First-principles data

According to r²SCAN+rVV10, BaSrSiSe₄ (P2₁/m) has an average Bader charge of Ba of 1.50 e, an average Bader charge of Sr of 1.54 e, an average Bader charge of Si of 2.27 e and an average Bader charge of Se of -1.33 e.
According to r²SCAN+rVV10, orthorhombic CsPbCl₃ (Pnma) has an average Bader charge of Cs of 0.88 e, an average Bader charge of Pb of 1.33 e and an average Bader charge of Cl of -0.74 e.
At the r²SCAN level, TiIrGa (P-62m) shows an average Bader charge of Ti of 1.50 e, an average Bader charge of Ir of -1.70 e and an average Bader charge of Ga of 0.20 e.
According to r²SCAN+rVV10, Au₂NpBr₆ (C2/c) has an average Bader charge of Au of 0.22 e, an average Bader charge of Np of 2.11 e and an average Bader charge of Br of -0.43 e.
At the r²SCAN level, Ag₈Au₄Ge (Pm) shows an average Bader charge of Ag of 0.13 e, an average Bader charge of Au of -0.30 e and an average Bader charge of Ge of 0.19 e.
According to r²SCAN, KCdRhF₆ (Imma) has an average Bader charge of K of 0.94 e, an average Bader charge of Cd of 1.51 e, an average Bader charge of Rh of 1.68 e and an average Bader charge of F of -0.69 e.
At the r²SCAN+rVV10 level, KPbSnBr₆ (P-31c) shows an average Bader charge of K of 0.85 e, an average Bader charge of Pb of 1.21 e, an average Bader charge of Sn of 1.46 e and an average Bader charge of Br of -0.59 e.
At the r²SCAN level, FeAl₂ (Fd-3m) shows an average Bader charge of Fe of -2.76 e and an average Bader charge of Al of 1.38 e.
At the r²SCAN level, BaHf(AsO4)2 (P-3) shows an average Bader charge of Ba of 1.70 e, an average Bader charge of Hf of 2.82 e, an average Bader charge of As of 2.86 e and an average Bader charge of O of -1.28 e.
According to r²SCAN, K₂Na₂IO₆ (C2/m) has an average Bader charge of K of 0.86 e, an average Bader charge of Na of 0.88 e, an average Bader charge of I of 3.64 e and an average Bader charge of O of -1.19 e.
According to r²SCAN, LaAl₄ (I4/mmm) has an average Bader charge of La of 1.33 e and an average Bader charge of Al of -0.33 e.
At the r²SCAN+U+rVV10 level, RbNaFe2Br8 (C2/m) shows an average Bader charge of Rb of 0.88 e, an average Bader charge of Na of 0.88 e, an average Bader charge of Fe of 1.43 e and an average Bader charge of Br of -0.58 e.